{"compound": "Al (aluminum)", "space_group": "#225", "system": "P trapped at a vacancy", "method": "r²SCAN", "remark": "not checked against measurements", "common logarithm of the vacancy content per matrix atom that puts half of the P in P–vacancy complexes at 100 °C": -37.9, "common logarithm of the vacancy content per matrix atom that puts half of the P in P–vacancy complexes at 400 °C": -21.4, "common logarithm of the vacancy content per matrix atom that puts half of the P in P–vacancy complexes at 800 °C": -13.8}
{"compound": "TaC (tantalum carbide)", "space_group": "#225", "system": "P trapped at a vacancy of C", "method": "r²SCAN", "remark": "not checked against measurements; the small cell strains the interstitial, raising its energy", "common logarithm of the vacancy content per matrix atom that puts half of the P in P–vacancy complexes at 100 °C": -73.5, "common logarithm of the vacancy content per matrix atom that puts half of the P in P–vacancy complexes at 400 °C": -40.3, "common logarithm of the vacancy content per matrix atom that puts half of the P in P–vacancy complexes at 800 °C": -24.8}